Simulation summary

HfPt<sub>4</sub>Se<sub>9</sub>Te in P3m1, no. 156 by HSE06+D3(BJ) -> N(E) within ~0.4 eV of E<sub>F</sub> 0.141 states/eV per atom
PdAlO<sub>2</sub> in R-3m, no. 166 by r²SCAN -> N(E) within ~0.4 eV of E<sub>F</sub> 0.139 states/eV per atom, frequency of the highest optical mode at Γ in the computed cell 771.0 1/cm